First-principles data

Q: What does r2SCAN+rVV10 give for Se(SiMe3)2 adsorbed on α-cristobalite SiO2(101) with 4.9 single silanols per nm² (adsorbed without dissociation, 0.61/nm²)?
A: The shortest hydrogen bond (O-H···Se, from the surface's H to the acceptor) is 2.29 Å and the largest change in Se-Si bond length on adsorption is 0.027 Å.